Computed values

Formula & Symmetry & System & Method & Remark & Result \\
\hline
Ir$_{4}$La$_{2}$AsP$_{3}$ & P$\bar{4}$m2, no. 115 & point defect Ir$_\text{i}^{×}$, 30-atom supercell, referenced to the pure elements & r2SCAN+D3(BJ)-ATM & doubtful: the cell, or its vacuum, may be too small for this result & E$_{f}$ 2.93 eV \\
Pb$_{4}$SSe$_{2}$Te & P4/mmm, no. 123 & (110)-oriented surface, thickness t = 9.2 Å & PBEsol & - & E$_{surf}$ 0.21 J/m^2 \\